Calculated properties

## Pb₃O₄ (P4₂/mbc), arsenic on the lead site (As_Pb) (6-fold site), 1 out of 12
HSE06 results
calculated largest eigenvalue gap in the neighborhood of the Fermi level: 1.075 eV
calculated ε(lowest unoccupied) − ε(highest occupied): 0.000 eV
measured: undoped Pb3O4 (P42/mbc): band gap 2.1 eV (diffuse reflectance spectroscopy)

## Ga2S2Te (I41md), Mo substituting for Ga, 1 in 16
HSE06 results
remark: doubtful: the run may have ended in a false, metastable or unconverged electronic or spin state
calculated largest eigenvalue gap in the neighborhood of the Fermi level: 1.217 eV
calculated ε(lowest unoccupied) − ε(highest occupied): 1.217 eV
M_tot per cell: 1 μ_B
maximum site-projected spin moment: 0.693 μ_B

## In₂AlPAs₂ (P1)
HSE06 results
calculated largest eigenvalue gap in the neighborhood of the Fermi level: 1.426 eV
calculated ε(lowest unoccupied) − ε(highest occupied): 1.426 eV

## Mg2Cd4SSe5 (Pm)
HSE06 results
calculated largest eigenvalue gap in the neighborhood of the Fermi level: 2.056 eV
calculated ε(lowest unoccupied) − ε(highest occupied): 2.056 eV

## Ge₉Si (I-4)
HSE06 results
calculated largest eigenvalue gap in the neighborhood of the Fermi level: 0.902 eV
calculated ε(lowest unoccupied) − ε(highest occupied): 0.902 eV

## Ba₂LaNbO₆ (C2/m)
HSE06 results
calculated largest eigenvalue gap in the neighborhood of the Fermi level: 4.614 eV
calculated ε(lowest unoccupied) − ε(highest occupied): 4.614 eV

## HgZn₃Se₄ (P3m1), neutral selenium monovacancy (V_Se) (site 3 of 4), 32 atoms/cell
TASK results
calculated largest eigenvalue gap in the neighborhood of the Fermi level: 1.541 eV
calculated ε(lowest unoccupied) − ε(highest occupied): 1.541 eV

## Ga₇AlSe₇S (P3m1)
AK13 results
calculated largest eigenvalue gap in the neighborhood of the Fermi level: 2.087 eV
calculated ε(lowest unoccupied) − ε(highest occupied): 2.087 eV

## WAlO₄ (C2/m), palladium on the aluminum site (Pd_Al), 1 out of 8
HSE06 results
calculated largest eigenvalue gap in the neighborhood of the Fermi level: 0.856 eV
calculated ε(lowest unoccupied) − ε(highest occupied): 0.000 eV

## YScN₂ (C2), carbon on the nitrogen site (C_N) (site 1 of 3), 1 out of 24
r2SCAN results
calculated largest eigenvalue gap in the neighborhood of the Fermi level: 0.319 eV
calculated ε(lowest unoccupied) − ε(highest occupied): 0.000 eV

## Cs₂ZrBr₅I (I4mm)
r2SCAN+rVV10 results
calculated largest eigenvalue gap in the neighborhood of the Fermi level: 2.543 eV
calculated ε(lowest unoccupied) − ε(highest occupied): 2.543 eV

## TiSnS₄ (P222₁), neutral antisite sulfur on the tin sublattice (S_Sn), 24 atoms/cell
r2SCAN results
calculated largest eigenvalue gap in the neighborhood of the Fermi level: 1.001 eV
calculated ε(lowest unoccupied) − ε(highest occupied): 1.001 eV

## Sc₂In₃AlN₆ (Pmm2), neutral antisite scandium on the indium sublattice (Sc_In) (site 3 of 3), 48 atoms/cell
PBEsol results
calculated largest eigenvalue gap in the neighborhood of the Fermi level: 1.120 eV
calculated ε(lowest unoccupied) − ε(highest occupied): 1.120 eV

## Cs₃FeBr₅ (I4/mcm), selenium on the bromine site (Se_Br) (next to 1 Fe), 1 out of 20
B3LYP results
calculated largest eigenvalue gap in the neighborhood of the Fermi level: 2.822 eV
calculated ε(lowest unoccupied) − ε(highest occupied): 2.822 eV
M_tot per cell: 17 μ_B
maximum site-projected spin moment: 3.735 μ_B

## high-pressure clinoenstatite (MgSiO₃) (C2/c), bismuth on the silicon site (Bi_Si), 1 out of 8
HSE06 results
calculated largest eigenvalue gap in the neighborhood of the Fermi level: 3.134 eV
calculated ε(lowest unoccupied) − ε(highest occupied): 1.562 eV
M_tot per cell: 1 μ_B
maximum site-projected spin moment: 0.243 μ_B
measured: undoped MgSiO3 (enstatite, Pbca): band gap 8.8 eV (300 K, normal-incidence specular reflectance)

## K₂Pd₃Te₄ (Fmmm), bromine on the tellurium site (Br_Te), 1 out of 16
r2SCAN results
calculated largest eigenvalue gap in the neighborhood of the Fermi level: 0.394 eV
calculated ε(lowest unoccupied) − ε(highest occupied): 0.000 eV

## PdFeCl₄ (I-4)
B3PW91 results
remark: doubtful
calculated largest eigenvalue gap in the neighborhood of the Fermi level: 1.553 eV
calculated ε(lowest unoccupied) − ε(highest occupied): 1.553 eV

## Ca2GeS4 (Ama2)
revTPSS results
calculated largest eigenvalue gap in the neighborhood of the Fermi level: 2.724 eV
calculated ε(lowest unoccupied) − ε(highest occupied): 2.724 eV

## NaLi₂MoF₆ (R-3)
DD-r2SCANH results
calculated largest eigenvalue gap in the neighborhood of the Fermi level: 8.080 eV
calculated ε(lowest unoccupied) − ε(highest occupied): 8.080 eV
maximum site-projected spin moment: 2.051 μ_B

## Pb₇S₅Se₂ (I4/mmm), neutral antisite sulfur on the selenium sublattice (S_Se), 28 atoms/cell
MS-PBEl results
calculated largest eigenvalue gap in the neighborhood of the Fermi level: 0.550 eV
calculated ε(lowest unoccupied) − ε(highest occupied): 0.550 eV

## BaCeN₂ (P6₃/mmc), neutral cerium monovacancy (V_Ce), 32 atoms/cell
HSE06 results
calculated largest eigenvalue gap in the neighborhood of the Fermi level: 0.470 eV
calculated ε(lowest unoccupied) − ε(highest occupied): 0.000 eV
M_tot per cell: 4 μ_B
maximum site-projected spin moment: 0.429 μ_B

## Ga2SeS (Pmn21)
HSE06+D3(BJ) results
calculated largest eigenvalue gap in the neighborhood of the Fermi level: 2.130 eV
calculated ε(lowest unoccupied) − ε(highest occupied): 2.130 eV

## defect chalcopyrite HgAl₂S₄, neutral antisite mercury on the sulfur sublattice (Hg_S), 35 atoms/cell
HSE06 results
calculated largest eigenvalue gap in the neighborhood of the Fermi level: 1.756 eV
calculated ε(lowest unoccupied) − ε(highest occupied): 0.790 eV
M_tot per cell: 2 μ_B
maximum site-projected spin moment: 0.193 μ_B

## Cd₃Zn₂S₂Te₃ (Cm), neutral antisite sulfur on the tellurium sublattice (S_Te) (next to 4 Cd), 30 atoms/cell
Hartree-Fock results
calculated largest eigenvalue gap in the neighborhood of the Fermi level: 6.759 eV
calculated ε(lowest unoccupied) − ε(highest occupied): 6.759 eV

## MnAlSi (Pnma)
r2SCAN results
calculated largest eigenvalue gap in the neighborhood of the Fermi level: 0.821 eV
calculated ε(lowest unoccupied) − ε(highest occupied): 0.821 eV

## Sc₅Al₃N₈ (R-3m), arsenic on the nitrogen site (As_N) (site 3 of 4), 3.12% As-doped
HSE06 results
calculated largest eigenvalue gap in the neighborhood of the Fermi level: 0.746 eV
calculated ε(lowest unoccupied) − ε(highest occupied): 0.746 eV

## InGaAl₆N₈ (P3m1)
DSH results
calculated largest eigenvalue gap in the neighborhood of the Fermi level: 2.837 eV
calculated ε(lowest unoccupied) − ε(highest occupied): 2.837 eV

## Cd₃HgSeTe₃ (P3m1)
HSE06 results
calculated largest eigenvalue gap in the neighborhood of the Fermi level: 0.716 eV
calculated ε(lowest unoccupied) − ε(highest occupied): 0.716 eV

## double perovskite Sr2AlTaO6 (Fm-3m)
HSE06 results
calculated largest eigenvalue gap in the neighborhood of the Fermi level: 5.146 eV
calculated ε(lowest unoccupied) − ε(highest occupied): 5.146 eV

## Ca2SnO4 (Pbam)
HISS results
calculated largest eigenvalue gap in the neighborhood of the Fermi level: 5.374 eV
calculated ε(lowest unoccupied) − ε(highest occupied): 5.374 eV
measured: band gap 5.05 eV

## orthorhombic SiSe₂ (Ibam)
HSE06+D3(BJ) results
calculated largest eigenvalue gap in the neighborhood of the Fermi level: 2.456 eV
calculated ε(lowest unoccupied) − ε(highest occupied): 2.456 eV
measured: SiSe2 (phase not stated): band gap 2.4 eV

## NaSnGaF₆ (P312), neutral fluorine monovacancy (V_F), 27 atoms/cell
DD-RSH-CAM results
remark: doubtful
calculated largest eigenvalue gap in the neighborhood of the Fermi level: 3.695 eV